According to PBEsol, a (110) slab of fct CoPt (t_film = 7.5 Å) has an E_surf of 2.59 J/m^2.
According to PET-MAD-S 1.6 (machine-learned potential), a (100) slab of AlAsPdTi (Pmn2₁, #31) (t_film = 5.4 Å) has an E_surf of 1.27 J/m^2.
At the PBE+D3 level, the (010) surface of GaAlNP (Cm) (8.7 Å film) (remark: doubtful: it includes the strain energy of another functional's geometry) shows an E_surf of 0.92 J/m^2.
According to PET-MAD-S 1.6 (machine-learned potential), a (010) slab of ordered TaAs₀.₅P₀.₅ (Imm2, #44) (t_film = 6.8 Å) has an E_surf of 2.63 J/m^2.
According to LDA, a (100) slab of GeMoSi (Pmn2₁, #31) (t_film = 8.4 Å) has an E_surf of 2.36 J/m^2.
At the PET-MAD-S 1.6 (machine-learned potential) level, a (112̄0) slab of GeMgN₂ (P3m1, #156) (t_film = 6.4 Å) shows an E_surf of 1.29 J/m^2.
According to CHGNet 0.3.0 (machine-learned potential), the (010) surface of Li2CuO2 (Immm) (5.4 Å film) has an E_surf of 0.50 J/m^2.
According to PBEsol, the (001) surface of MoFe2B4 (Immm) (6.3 Å film) has an E_surf of 2.78 J/m^2.
At the PW91 level, a (100) slab of As₂Cu (Pnnm, #58) (t_film = 4.7 Å) (remark: doubtful: it includes the strain energy of another functional's geometry) shows an E_surf of 0.90 J/m^2.
At the r2SCAN level, a (100) slab of TaW (Cmmm, #65) (t_film = 8.1 Å) (remark: doubtful: it includes the strain energy of another functional's geometry) shows an E_surf of 3.60 J/m^2.
According to MACE-MPA-0 (machine-learned potential), a (010) slab of orthorhombic PtSi (Pnma, #62) (t_film = 5.4 Å) has an E_surf of 1.41 J/m^2.
At the PBE level, a (100) slab of Al₄OsRu (C2/m, #12) (t_film = 4.2 Å) shows an E_surf of 1.84 J/m^2.
According to PBE, a (100) slab of MoTi (Cmmm, #65) (t_film = 14.3 Å) has an E_surf of 2.45 J/m^2.
At the SevenNet-l3i5 (machine-learned potential) level, a (112̄0) slab of wurtzite ClCu (t_film = 3.7 Å) shows an E_surf of 0.01 J/m^2.
According to PBEsol, a (010) slab of In₂Pd (I4/mmm, #139) (t_film = 9.1 Å) has an E_surf of 0.83 J/m^2.
At the PET-MAD-S 1.6 (machine-learned potential) level, the (100) surface of D023-ZrGa3 (I4/mmm) (10.0 Å film) shows an E_surf of 1.40 J/m^2.
According to PBE, a (112̄0) slab of trigonal LiNbO₃ (t_film = 7.8 Å) has an E_surf of 1.03 J/m^2.
According to r2SCAN+D4, the (11-20) surface of HgZnTe2 (R3m) (11.1 Å film) (remark: doubtful: it includes the strain energy of another functional's geometry) has an E_surf of 0.28 J/m^2.
Experimentally, Ni (Fm-3m) has a mean surface energy of 1.9 J/m². According to PET-OMat-S (machine-learned potential), a (001) slab of Ni (Fm3̄m, #225) (t_film = 12.1 Å) has an E_surf of 2.44 J/m^2.
At the PET-OMAD-S (machine-learned potential) level, a (100) slab of Al₄CuRh (I422, #97) (t_film = 12.1 Å) shows an E_surf of 1.68 J/m^2.
At the r2SCAN level, a (100) slab of CaPd₂Si₂ (I4/mmm, #139) (t_film = 8.3 Å) (remark: doubtful: it includes the strain energy of another functional's geometry) shows an E_surf of 1.27 J/m^2.
According to WC, a (010) slab of ordered GeS₀.₅Te₀.₅ (Cm, #8) (t_film = 6.0 Å) (remark: doubtful: it includes the strain energy of another functional's geometry) has an E_surf of 0.44 J/m^2.
At the PBE level, the (110) surface of HfZrC2 (P4/mmm) (7.0 Å film) shows an E_surf of 1.69 J/m^2.
At the PBEsol level, the (010) surface of ZrTiSi2 (Pmn21) (13.5 Å film) (remark: doubtful: it includes the strain energy of another functional's geometry) shows an E_surf of 2.63 J/m^2.
According to PET-OMAD-S (machine-learned potential), the (11-20) surface of WC-type NbN (P-6m2) (7.3 Å film) has an E_surf of 2.83 J/m^2.
According to LDA, a (112̄0) slab of CuPt-ordered GaP₀.₅As₀.₅ (t_film = 6.0 Å) (remark: doubtful: it includes the strain energy of another functional's geometry) has an E_surf of 0.94 J/m^2.
At the r2SCAN level, a (010) slab of ordered Sc₀.₅Al₀.₅N (Cm, #8) (t_film = 15.2 Å) shows an E_surf of 1.80 J/m^2.
At the PBE level, a (112̄0) slab of CNbTa (P3m1, #156) (t_film = 4.7 Å) shows an E_surf of 3.17 J/m^2.
At the optB86b-vdW level, a (100) slab of alpha-Ge₂Mo (t_film = 9.5 Å) (remark: doubtful: it includes the strain energy of another functional's geometry) shows an E_surf of 2.05 J/m^2.
According to PBE+D3(BJ), a (010) slab of ordered In₀.₅Al₀.₅P (Cm, #8) (t_film = 4.0 Å) (remark: doubtful: it includes the strain energy of another functional's geometry) has an E_surf of 0.78 J/m^2.
According to PBEsol, a (010) slab of Au₂S₃ (Fdd2, #43) (t_film = 3.5 Å) has an E_surf of 0.25 J/m^2.
According to SevenNet-l3i5 (machine-learned potential), a (001) slab of GaLiO₂ (P4₁2₁2, #92) (t_film = 6.4 Å) has an E_surf of 1.28 J/m^2.